Computed values

Within r2SCAN+rVV10, Ba2SrGaO (P4/mmm) is found to have a Bader partial charge averaged over Ba sites of 1.12 e, a Bader partial charge averaged over Sr sites of 1.28 e, a Bader partial charge averaged over Ga sites of -2.01 e and a Bader partial charge averaged over O sites of -1.52 e.